Computed values

LDA run on monoclinic Os2P2NI (No. 7) finished: ⟨d⟩ from the I site to its 4 NNs = 2.569 Å
GGA-PBEsol run on monoclinic Cu2NI (No. 5) finished: ⟨d⟩ from the I site to its 4 NNs = 3.053 Å